Calculated properties

## CsAc(SeO3)2 in C2/c
DFT-r2SCAN results
E_f: -1.93 eV/atom

## Ta2RhAu in #47
DFT-r2SCAN results
E_f: -0.29 eV/atom